First-principles data

Formula & Space group & Functional & Remark & Highest zone-center phonon [cm⁻¹] \\
\hline
La$_{3}$Au$_{2}$Si$_{4}$ & C2/m & GGA-PBEsol & without LO-TO splitting & 398 \\